Simulation summary

* Y5Rh2Au (I4/mcm): DFT-r2SCAN calculated fundamental gap including spin–orbit effects 0.00 eV
* zirconium diphosphate (Pnnm, No. 58): DFT-r2SCAN band gap pressure coefficient 48.9 meV/GPa, calculated change in band gap per unit volumetric strain -7.40 eV, calculated rate of change of the minimum vertical gap with the natural logarithm of volume -7.40 eV, modulus of hydrostatic compression 151 GPa [expt.: ZrP2O7 (Pa-3): bulk modulus = 39 GPa]
* Pd6BiTe (P4/mmm): DFT-r2SCAN 4d orbital population per Pd atom (occupied states) 9.3, occupied Pd 4d band centre relative to E$_{F}$ -2.72 eV, 6s orbital population per Bi atom (occupied states) 1.7, occupied Bi 6s band centre relative to E$_{F}$ -11.54 eV, 6p orbital population per Bi atom (occupied states) 2.9, occupied Bi 6p band centre relative to E$_{F}$ -4.76 eV
* Ga$_{3}$Y$_{8}$Se$_{4}$S (R$\bar{3}$m, No. 166): DFT-r2SCAN 4p orbital population per Se atom (occupied states) 4.6, occupied Se 4p band centre relative to E$_{F}$ -4.44 eV, 3p orbital population per S atom (occupied states) 4.7, occupied S 3p band centre relative to E$_{F}$ -4.75 eV